Computed values

With PBE, we obtain for the (100) surface of MnP-type nickel monosilicide (Pnma) (t_film = 10.2 Å) an E_vac − E_F of 4.65 eV. Experimentally, NiSi (Pnma) has a work function of 4.84 eV.